[r²SCAN+U] V2MoSiO6 (space group P1): max. phonon frequency = 764 cm⁻¹, highest longitudinal-optic mode frequency at the Brillouin zone centre = 760 cm⁻¹, first moment of the normalized phonon density of states = 425 cm⁻¹, equivalent Debye temperature for the first phonon frequency moment = 815 K, maximum phonon gap width Δω_max = 23 cm⁻¹, vibrational zero-point energy = 79.0 meV/atom
[DFT-r2SCAN] BiCuO₃ (space group P2₁/c): max. phonon frequency = 676 cm⁻¹, highest longitudinal-optic mode frequency at the Brillouin zone centre = 661 cm⁻¹, first moment of the normalized phonon density of states = 324 cm⁻¹, equivalent Debye temperature for the first phonon frequency moment = 622 K, maximum phonon gap width Δω_max = 34 cm⁻¹, vibrational zero-point energy = 60.3 meV/atom